Computed values

According to DFT-r2SCAN, orthorhombic SiS2 (space group Ibam) has a density of 1.92 g/cm³ and a cohesive energy of 4.28 eV/atom. When SiS2 (Ibam) is measured, the density is 2 g/cm³ and the cohesive energy is 4.21 eV per atom (heats of formation). At the DFT-r2SCAN level, Br3CaNa (space group R-3) shows a density of 3.21 g/cm³, an energy above competing phases of 4 meV/atom and a cohesive energy of 3.54 eV/atom. According to DFT-r2SCAN, CdIn4SSb4 (space group Imm2) has a density of 5.47 g/cm³, an energy above competing phases of 37 meV/atom and a cohesive energy of 2.70 eV/atom. According to DFT-r2SCAN, stannite CdCu2SiTe4 (space group I-42m) has a density of 5.77 g/cm³, an energy above competing phases of 10 meV/atom and a cohesive energy of 3.06 eV/atom. In experiments on CdCu2SiTe4 (I-42m), the density is 5.8811 g/cm³ (tetragonal, calculated from X-ray cell). According to DFT-r2SCAN, MoO6V3 (space group R3) has a density of 5.57 g/cm³, an energy above competing phases of 35 meV/atom and a cohesive energy of 6.10 eV/atom. According to DFT-r2SCAN, Pd3Se (space group Cmcm) has a density of 9.93 g/cm³, an energy above competing phases of 20 meV/atom, a cohesive energy of 3.90 eV/atom and a states at Fermi level of 0.26 per eV per atom. At the r²SCAN+rVV10 level, B2BeC2 (space group Pmmn) shows a density of 2.34 g/cm³, an energy above competing phases of 12 meV/atom and a cohesive energy of 6.53 eV/atom. According to DFT-r2SCAN, N6Ta3Zr (space group P21/m) has a density of 10.88 g/cm³, an energy above competing phases of 27 meV/atom, a cohesive energy of 7.21 eV/atom and a states at Fermi level of 0.17 per eV per atom.